Computed values

Task: estimate the r²SCAN on r²SCAN+rVV10 geometries result for a t-Hf0.5Zr0.5O2 (112) slab in vacuum (P42/nmc, 8 cation layers) (indexed using lattice parameters 3.6, 3.6 and 5.2 Å, alternating planes of hafnium and zirconium, uptake of 1 HCl per 37 Å² cell on each face) (remark: not checked against measurements; it may have no barrier to the lower form; rough, as the bare film leaves this phase; only metastable).
Answer: total-energy change on adsorption per HCl added to the pristine slab (negative if stabilizing) -2.139 eV

Task: estimate the r²SCAN+rVV10 result for a slab model of the orthorhombic Pca21 ZrO2 (010) surface (free-standing, 4 cation layers) (polarization along c, fluorine substituted for oxygen 2:1 on both surfaces, 2 O replaced per surface per 27 Å² cell) (remark: not checked against measurements; the bare film is only metastable; it may have no barrier to the lower form; only metastable).
Answer: substitution energy per O replaced with 2 F, relative to the clean slab, with HF as reactant and H2O as by-product (negative if exothermic) -2.562 eV and Δ(E_vac − E_VBM) relative to the bare film (bulk VBM, mean of the two faces) 1.23 eV

Q: What does LDA on r²SCAN+rVV10 geometries give for the 6-cation-layer free-standing (001) slab of C2/m θ-Al2O3 (1 substitutions of 2 N for 3 O on each face per 34 Å² cell, 2×1 supercell, hkl referred to 11.8 × 2.9 × 5.6 Å) (remark: not checked against measurements)?
A: The reaction energy ΔE of the bare slab with NH3, giving off H2O, per 3 O removed and 2 N incorporated (ΔE < 0 favourable) is 5.303 eV.

Task: estimate the r²SCAN+rVV10 result for a t-HfO2 (112) slab in vacuum (P42/nmc, 8 cation layers) (Miller indices based on a 3.6 × 3.6 × 5.2 Å unit cell, each surface carrying 3 extra O in peroxide form per 36 Å² cell) (remark: not checked against measurements; the bare film is only metastable; it may have no barrier to the lower form; only metastable).
Answer: surface peroxide formation energy E_f per extra O atom (bare slab reference, O2 reservoir, negative if favorable) 0.207 eV and Δ(E_vac − E_VBM) relative to the bare film (bulk VBM, mean of the two faces) 2.61 eV